Simulation summary

Calculations on a (1 1 0) slab of RuNiSi2 [P4/mmm] (8.2 Å thick layer) with DFT-r2SCAN yield an electronic DOS in a window of about ±0.2 eV centered on the Fermi energy of 0.522 states/eV per atom.